| formula | system | functional | Cr-centred 4s character of the orbital holding the additional electron in the fragmented anion [%] | excess-electron orbital weight outside the occupied shells of the isolated atoms (dissociated anion) [%] | rms radius of the added electron's orbital after fragmentation of the anion [Å] |
|---|---|---|---|---|---|
| gaseous Cr(C6H6) | name: (benzene)chromium | ωB97M-V//ωB97X-D3(BJ) | 95 | 5 | 2.8 |